Simulation summary

gaseous Pb(OH), name: hydroxolead by G0W0@ωB97X-D3(BJ)//ωB97X-D3(BJ) (remark: not checked against measurements) -> binding energy of occupied level 7 (counted from the highest, with levels of like energy grouped) 16.3 eV, binding energy of occupied level 8 (counted from the highest, with levels of like energy grouped) 16.7 eV, binding energy of occupied level 9 (counted from the highest, with levels of like energy grouped) 29.1 eV
gaseous CH2FCH2, name: 2-fluoroethyl radical by G0W0@ωB97X-D3(BJ)//ωB97X-D3(BJ) (remark: not checked against measurements) -> binding energy of occupied level 7 (counted from the highest, with levels of like energy grouped) 17.1 eV, binding energy of occupied level 8 (counted from the highest, with levels of like energy grouped) 17.5 eV, binding energy of occupied level 9 (counted from the highest, with levels of like energy grouped) 17.5 eV, binding energy of occupied level 10 (counted from the highest, with levels of like energy grouped) 20.6 eV, binding energy of occupied level 11 (counted from the highest, with levels of like energy grouped) 21.2 eV, binding energy of occupied level 12 (counted from the highest, with levels of like energy grouped) 24.5 eV
gaseous WMe, name: methyltungsten by G0W0@ωB97X-D3(BJ)//ωB97X-D3(BJ) (remark: not checked against measurements) -> binding energy of occupied level 7 (counted from the highest, with levels of like energy grouped) 21.3 eV
gaseous SnCl2Br, name: bromodichlorotin by G0W0@ωB97X-D3(BJ)//ωB97X-D3(BJ) (remark: not checked against measurements) -> binding energy of occupied level 7 (counted from the highest, with levels of like energy grouped) 13.2 eV, binding energy of occupied level 8 (counted from the highest, with levels of like energy grouped) 13.4 eV, binding energy of occupied level 9 (counted from the highest, with levels of like energy grouped) 13.5 eV, binding energy of occupied level 10 (counted from the highest, with levels of like energy grouped) 13.8 eV, binding energy of occupied level 11 (counted from the highest, with levels of like energy grouped) 16.4 eV, binding energy of occupied level 12 (counted from the highest, with levels of like energy grouped) 16.9 eV
gaseous NiMe, name: methylnickel by G0W0@ωB97X-D3(BJ)//ωB97X-D3(BJ) (remark: not checked against measurements) -> binding energy of occupied level 7 (counted from the highest, with levels of like energy grouped) 10.6 eV, binding energy of occupied level 8 (counted from the highest, with levels of like energy grouped) 11.5 eV, binding energy of occupied level 9 (counted from the highest, with levels of like energy grouped) 13.4 eV, binding energy of occupied level 10 (counted from the highest, with levels of like energy grouped) 13.4 eV, binding energy of occupied level 11 (counted from the highest, with levels of like energy grouped) 21.2 eV
gaseous SiH3(NH2), name: aminosilane by G0W0@ωB97X-D3(BJ)//ωB97X-D3(BJ) (remark: not checked against measurements) -> binding energy of occupied level 7 (counted from the highest, with levels of like energy grouped) 27.1 eV
gaseous Ni(CO)2(NCMe), name: (acetonitrile)dicarbonylnickel by G0W0@ωB97X-D3(BJ)//ωB97X-D3(BJ) (remark: not checked against measurements) -> binding energy of occupied level 7 (counted from the highest, with levels of like energy grouped) 13.6 eV, binding energy of occupied level 8 (counted from the highest, with levels of like energy grouped) 14.9 eV, binding energy of occupied level 9 (counted from the highest, with levels of like energy grouped) 15.6 eV, binding energy of occupied level 10 (counted from the highest, with levels of like energy grouped) 15.8 eV, binding energy of occupied level 11 (counted from the highest, with levels of like energy grouped) 16.1 eV, binding energy of occupied level 12 (counted from the highest, with levels of like energy grouped) 16.3 eV
gaseous TiMeF3, name: trifluoro(methyl)titanium by G0W0@ωB97X-D3(BJ)//ωB97X-D3(BJ) (remark: not checked against measurements) -> binding energy of occupied level 7 (counted from the highest, with levels of like energy grouped) 16.3 eV, binding energy of occupied level 8 (counted from the highest, with levels of like energy grouped) 22.7 eV, binding energy of occupied level 9 (counted from the highest, with levels of like energy grouped) 36.2 eV
gaseous Mo(CO)5(thf), name: pentacarbonyl(tetrahydrofuran)molybdenum by G0W0@ωB97X-D3(BJ)//ωB97X-D3(BJ) (remark: not checked against measurements) -> binding energy of occupied level 7 (counted from the highest, with levels of like energy grouped) 13.3 eV, binding energy of occupied level 8 (counted from the highest, with levels of like energy grouped) 13.4 eV, binding energy of occupied level 9 (counted from the highest, with levels of like energy grouped) 14.1 eV, binding energy of occupied level 10 (counted from the highest, with levels of like energy grouped) 14.4 eV, binding energy of occupied level 11 (counted from the highest, with levels of like energy grouped) 15.1 eV, binding energy of occupied level 12 (counted from the highest, with levels of like energy grouped) 15.2 eV
gaseous S2F10, name: disulfur decafluoride by G0W0@ωB97X-D3(BJ)//ωB97X-D3(BJ) -> binding energy of occupied level 7 (counted from the highest, with levels of like energy grouped) 19.4 eV
gaseous AlOCl2, name: dichlorooxoaluminium by G0W0@ωB97X-D3(BJ)//ωB97X-D3(BJ) (remark: not checked against measurements) -> binding energy of occupied level 7 (counted from the highest, with levels of like energy grouped) 13.8 eV, binding energy of occupied level 8 (counted from the highest, with levels of like energy grouped) 14.0 eV, binding energy of occupied level 9 (counted from the highest, with levels of like energy grouped) 14.2 eV, binding energy of occupied level 10 (counted from the highest, with levels of like energy grouped) 14.5 eV, binding energy of occupied level 11 (counted from the highest, with levels of like energy grouped) 15.5 eV, binding energy of occupied level 12 (counted from the highest, with levels of like energy grouped) 15.9 eV
gaseous TeBr3, name: tellurium tribromide by G0W0@ωB97X-D3(BJ)//ωB97X-D3(BJ) (remark: not checked against measurements) -> binding energy of occupied level 7 (counted from the highest, with levels of like energy grouped) 11.3 eV, binding energy of occupied level 8 (counted from the highest, with levels of like energy grouped) 11.8 eV, binding energy of occupied level 9 (counted from the highest, with levels of like energy grouped) 12.3 eV, binding energy of occupied level 10 (counted from the highest, with levels of like energy grouped) 12.9 eV, binding energy of occupied level 11 (counted from the highest, with levels of like energy grouped) 13.7 eV, binding energy of occupied level 12 (counted from the highest, with levels of like energy grouped) 13.9 eV
gaseous CoH(CO)4, name: tetracarbonylhydridocobalt by G0W0@ωB97X-D3(BJ)//ωB97X-D3(BJ) (remark: not checked against measurements) -> binding energy of occupied level 7 (counted from the highest, with levels of like energy grouped) 16.6 eV, binding energy of occupied level 8 (counted from the highest, with levels of like energy grouped) 17.2 eV, binding energy of occupied level 9 (counted from the highest, with levels of like energy grouped) 19.2 eV, binding energy of occupied level 10 (counted from the highest, with levels of like energy grouped) 19.9 eV, binding energy of occupied level 11 (counted from the highest, with levels of like energy grouped) 35.2 eV
gaseous WO2(OH), name: hydroxodioxotungsten by G0W0@ωB97X-D3(BJ)//ωB97X-D3(BJ) (remark: not checked against measurements) -> binding energy of occupied level 7 (counted from the highest, with levels of like energy grouped) 14.2 eV, binding energy of occupied level 8 (counted from the highest, with levels of like energy grouped) 14.9 eV, binding energy of occupied level 9 (counted from the highest, with levels of like energy grouped) 18.8 eV, binding energy of occupied level 10 (counted from the highest, with levels of like energy grouped) 28.2 eV, binding energy of occupied level 11 (counted from the highest, with levels of like energy grouped) 28.6 eV, binding energy of occupied level 12 (counted from the highest, with levels of like energy grouped) 32.0 eV
gaseous TiCl(OH)3, name: chlorotrihydroxotitanium by G0W0@ωB97X-D3(BJ)//ωB97X-D3(BJ) (remark: not checked against measurements) -> binding energy of occupied level 7 (counted from the highest, with levels of like energy grouped) 23.7 eV, binding energy of occupied level 8 (counted from the highest, with levels of like energy grouped) 30.8 eV
gaseous P(OMe), name: methoxophosphorus by G0W0@ωB97X-D3(BJ)//ωB97X-D3(BJ) (remark: not checked against measurements) -> binding energy of occupied level 7 (counted from the highest, with levels of like energy grouped) 15.3 eV, binding energy of occupied level 8 (counted from the highest, with levels of like energy grouped) 16.2 eV, binding energy of occupied level 9 (counted from the highest, with levels of like energy grouped) 16.4 eV, binding energy of occupied level 10 (counted from the highest, with levels of like energy grouped) 18.6 eV, binding energy of occupied level 11 (counted from the highest, with levels of like energy grouped) 19.3 eV, binding energy of occupied level 12 (counted from the highest, with levels of like energy grouped) 23.5 eV
gaseous IrI(CO)2, name: dicarbonyliodoiridium by G0W0@ωB97X-D3(BJ)//ωB97X-D3(BJ) (remark: not checked against measurements) -> binding energy of occupied level 7 (counted from the highest, with levels of like energy grouped) 12.3 eV, binding energy of occupied level 8 (counted from the highest, with levels of like energy grouped) 16.3 eV, binding energy of occupied level 9 (counted from the highest, with levels of like energy grouped) 16.7 eV, binding energy of occupied level 10 (counted from the highest, with levels of like energy grouped) 17.3 eV, binding energy of occupied level 11 (counted from the highest, with levels of like energy grouped) 19.6 eV, binding energy of occupied level 12 (counted from the highest, with levels of like energy grouped) 20.1 eV
gaseous AsCl, name: arsenic monochloride by G0W0@ωB97X-D3(BJ)//ωB97X-D3(BJ) (remark: not checked against measurements) -> binding energy of occupied level 7 (counted from the highest, with levels of like energy grouped) 19.4 eV, binding energy of occupied level 8 (counted from the highest, with levels of like energy grouped) 25.7 eV
gaseous LuF, name: lutetium monofluoride by G0W0@ωB97X-D3(BJ)//ωB97X-D3(BJ) (remark: not checked against measurements) -> binding energy of occupied level 7 (counted from the highest, with levels of like energy grouped) 38.4 eV
gaseous SF5, name: sulfur pentafluoride by G0W0@ωB97X-D3(BJ)//ωB97X-D3(BJ) (remark: not checked against measurements) -> binding energy of occupied level 7 (counted from the highest, with levels of like energy grouped) 18.7 eV, binding energy of occupied level 8 (counted from the highest, with levels of like energy grouped) 18.9 eV, binding energy of occupied level 9 (counted from the highest, with levels of like energy grouped) 21.0 eV, binding energy of occupied level 10 (counted from the highest, with levels of like energy grouped) 21.6 eV, binding energy of occupied level 11 (counted from the highest, with levels of like energy grouped) 26.1 eV, binding energy of occupied level 12 (counted from the highest, with levels of like energy grouped) 37.9 eV
gaseous SiMe2(iPr), name: isopropyldimethylsilicon by G0W0@ωB97X-D3(BJ)//ωB97X-D3(BJ) (remark: not checked against measurements) -> binding energy of occupied level 7 (counted from the highest, with levels of like energy grouped) 14.0 eV, binding energy of occupied level 8 (counted from the highest, with levels of like energy grouped) 14.3 eV, binding energy of occupied level 9 (counted from the highest, with levels of like energy grouped) 14.6 eV, binding energy of occupied level 10 (counted from the highest, with levels of like energy grouped) 15.3 eV, binding energy of occupied level 11 (counted from the highest, with levels of like energy grouped) 16.0 eV, binding energy of occupied level 12 (counted from the highest, with levels of like energy grouped) 19.3 eV
gaseous Hf(NiPr2)(OMe)3, name: (diisopropylamido)trimethoxohafnium by G0W0@ωB97X-D3(BJ)//ωB97X-D3(BJ) (remark: not checked against measurements) -> binding energy of occupied level 7 (counted from the highest, with levels of like energy grouped) 11.4 eV, binding energy of occupied level 8 (counted from the highest, with levels of like energy grouped) 11.9 eV, binding energy of occupied level 9 (counted from the highest, with levels of like energy grouped) 12.4 eV, binding energy of occupied level 10 (counted from the highest, with levels of like energy grouped) 12.8 eV, binding energy of occupied level 11 (counted from the highest, with levels of like energy grouped) 13.5 eV, binding energy of occupied level 12 (counted from the highest, with levels of like energy grouped) 14.0 eV
gaseous Ru(Me-amd)(CO)2, name: dicarbonyl(N,N'-dimethylacetamidinato)ruthenium by G0W0@ωB97X-D3(BJ)//ωB97X-D3(BJ) (remark: not checked against measurements) -> binding energy of occupied level 7 (counted from the highest, with levels of like energy grouped) 10.2 eV, binding energy of occupied level 8 (counted from the highest, with levels of like energy grouped) 11.0 eV, binding energy of occupied level 9 (counted from the highest, with levels of like energy grouped) 11.9 eV, binding energy of occupied level 10 (counted from the highest, with levels of like energy grouped) 13.6 eV, binding energy of occupied level 11 (counted from the highest, with levels of like energy grouped) 14.1 eV, binding energy of occupied level 12 (counted from the highest, with levels of like energy grouped) 14.5 eV
gaseous Pd(PF3)3, name: tris(trifluorophosphine)palladium by G0W0@ωB97X-D3(BJ)//ωB97X-D3(BJ) (remark: not checked against measurements) -> binding energy of occupied level 7 (counted from the highest, with levels of like energy grouped) 16.5 eV, binding energy of occupied level 8 (counted from the highest, with levels of like energy grouped) 17.6 eV, binding energy of occupied level 9 (counted from the highest, with levels of like energy grouped) 18.8 eV, binding energy of occupied level 10 (counted from the highest, with levels of like energy grouped) 19.6 eV, binding energy of occupied level 11 (counted from the highest, with levels of like energy grouped) 22.7 eV, binding energy of occupied level 12 (counted from the highest, with levels of like energy grouped) 38.5 eV
gaseous Cu(OH)(Me-amd), name: (N,N'-dimethylacetamidinato)(hydroxo)copper by G0W0@ωB97X-D3(BJ)//ωB97X-D3(BJ) (remark: not checked against measurements) -> binding energy of occupied level 7 (counted from the highest, with levels of like energy grouped) 10.8 eV, binding energy of occupied level 8 (counted from the highest, with levels of like energy grouped) 10.9 eV, binding energy of occupied level 9 (counted from the highest, with levels of like energy grouped) 11.0 eV, binding energy of occupied level 10 (counted from the highest, with levels of like energy grouped) 11.3 eV, binding energy of occupied level 11 (counted from the highest, with levels of like energy grouped) 11.5 eV, binding energy of occupied level 12 (counted from the highest, with levels of like energy grouped) 11.7 eV
gaseous Ti(OH), name: hydroxotitanium by G0W0@ωB97X-D3(BJ)//ωB97X-D3(BJ) (remark: not checked against measurements; a ground state's spin is unsure) -> binding energy of occupied level 7 (counted from the highest, with levels of like energy grouped) 29.2 eV
gaseous BCl(OH), name: chloro(hydroxo)boron by G0W0@ωB97X-D3(BJ)//ωB97X-D3(BJ) (remark: not checked against measurements) -> binding energy of occupied level 7 (counted from the highest, with levels of like energy grouped) 15.4 eV, binding energy of occupied level 8 (counted from the highest, with levels of like energy grouped) 15.7 eV, binding energy of occupied level 9 (counted from the highest, with levels of like energy grouped) 16.1 eV, binding energy of occupied level 10 (counted from the highest, with levels of like energy grouped) 20.1 eV, binding energy of occupied level 11 (counted from the highest, with levels of like energy grouped) 25.9 eV, binding energy of occupied level 12 (counted from the highest, with levels of like energy grouped) 33.2 eV
gaseous OsOCl2, name: dichlorooxoosmium by G0W0@ωB97X-D3(BJ)//ωB97X-D3(BJ) (remark: not checked against measurements) -> binding energy of occupied level 7 (counted from the highest, with levels of like energy grouped) 14.7 eV, binding energy of occupied level 8 (counted from the highest, with levels of like energy grouped) 15.5 eV, binding energy of occupied level 9 (counted from the highest, with levels of like energy grouped) 16.2 eV, binding energy of occupied level 10 (counted from the highest, with levels of like energy grouped) 16.4 eV, binding energy of occupied level 11 (counted from the highest, with levels of like energy grouped) 25.5 eV, binding energy of occupied level 12 (counted from the highest, with levels of like energy grouped) 30.8 eV
gaseous Ru(NH2), name: amidoruthenium by G0W0@ωB97X-D3(BJ)//ωB97X-D3(BJ) (remark: not checked against measurements) -> binding energy of occupied level 7 (counted from the highest, with levels of like energy grouped) 10.5 eV, binding energy of occupied level 8 (counted from the highest, with levels of like energy grouped) 12.2 eV, binding energy of occupied level 9 (counted from the highest, with levels of like energy grouped) 12.8 eV, binding energy of occupied level 10 (counted from the highest, with levels of like energy grouped) 15.4 eV, binding energy of occupied level 11 (counted from the highest, with levels of like energy grouped) 24.8 eV
gaseous HfPhCl3, name: trichloro(phenyl)hafnium by G0W0@ωB97X-D3(BJ)//ωB97X-D3(BJ) (remark: not checked against measurements) -> binding energy of occupied level 7 (counted from the highest, with levels of like energy grouped) 12.9 eV, binding energy of occupied level 8 (counted from the highest, with levels of like energy grouped) 13.2 eV, binding energy of occupied level 9 (counted from the highest, with levels of like energy grouped) 13.6 eV, binding energy of occupied level 10 (counted from the highest, with levels of like energy grouped) 14.0 eV, binding energy of occupied level 11 (counted from the highest, with levels of like energy grouped) 14.8 eV, binding energy of occupied level 12 (counted from the highest, with levels of like energy grouped) 15.2 eV
gaseous GeCl4(NH3), name: amminetetrachlorogermanium by G0W0@ωB97X-D3(BJ)//ωB97X-D3(BJ) -> binding energy of occupied level 7 (counted from the highest, with levels of like energy grouped) 14.9 eV, binding energy of occupied level 8 (counted from the highest, with levels of like energy grouped) 18.2 eV, binding energy of occupied level 9 (counted from the highest, with levels of like energy grouped) 18.7 eV
gaseous Rh(iPr-amd)(CO)2, name: dicarbonyl(N,N'-diisopropylacetamidinato)rhodium by G0W0@ωB97X-D3(BJ)//ωB97X-D3(BJ) (remark: not checked against measurements) -> binding energy of occupied level 7 (counted from the highest, with levels of like energy grouped) 10.9 eV, binding energy of occupied level 8 (counted from the highest, with levels of like energy grouped) 11.6 eV, binding energy of occupied level 9 (counted from the highest, with levels of like energy grouped) 12.2 eV, binding energy of occupied level 10 (counted from the highest, with levels of like energy grouped) 12.5 eV, binding energy of occupied level 11 (counted from the highest, with levels of like energy grouped) 12.8 eV, binding energy of occupied level 12 (counted from the highest, with levels of like energy grouped) 13.7 eV